First-principles data

- cubic Cd3ZnSe4(100) surface [P-43m, No. 215]: r2SCAN meta-GGA surface energy γ 0.50 J/m^2
- cubic Sm2V2O7 [Fd-3m, No. 227]: r2SCAN+U bulk modulus B 208 GPa